{"compound": "D03 Cu3Al", "system": "+1.5% uniaxial strain along [111], other dimensions held", "method": "BLYP", "density of states within about 0.2 eV of the Fermi level [states/eV per atom]": 0.273, "mean Fermi velocity [10⁵ m/s]": 11.97, "energy relative to the unstrained cell [meV/atom]": 2.350, "uniaxial stress, positive in tension [GPa]": 3.586}
{"compound": "Ba2LuPO6", "space_group": "Fm-3m", "system": "+1.6% biaxial strain in the (001) plane", "method": "DFT (PBEsol)", "static permittivity": 24}
{"compound": "TiTa2W3N6", "space_group": "P3m1", "method": "WC", "remark": "doubtful: it includes the strain energy of another functional's geometry", "energy of formation [eV per atom]": -1.1}
{"compound": "MgIn2SnO6", "space_group": "R3", "system": "-0.5% uniaxial strain along [1-100]", "method": "OFR2", "computed smallest direct gap [eV]": 1.993}